## monoclinic AlCu<sub>4</sub>Li [#12], +2% uniaxial strain along [001]
HISS results
remark: doubtful: it relaxed to a cell whose proportions differ from the given one's by over 8%
theoretical band gap E<sub>g</sub>: 0.00 eV

## TaTiW4 [C2/m], +0.8% uniaxial strain along [010]
r²SCAN results
atomic volume: 16.3 Å3/atom